a Si dangling bond (backed by two Si and one O) with added F near the interface of HfO2/nitrided SiO2 on Si(001), 0.4 Å into the Si from interface 1, the upper (001) face of Si against SiO2 by HISS (remark: one site in one model; shallow levels aren't counted; a lower structure may be missing) → q for all EF within the Si band gap 0.00 e
a Si dangling bond (backed by three O) with added Cl near the interface of SiO2 on Si(001), 3.1 Å into the amorphous SiO2 from interface 1 by DFT-r2SCAN (remark: one site in one model; shallow levels aren't counted; a lower structure may be missing) → q for all EF within the Si band gap 0.00 e
N dangling bond (backed by two Si) with S in place of the N near the interface of Si4O5N2 on Si(001), 4.5 Å from interface 2 on the amorphous Si4O5N2 side by HISS (remark: one site in one model; shallow levels aren't counted) → q for all EF within the Si band gap 0.00 e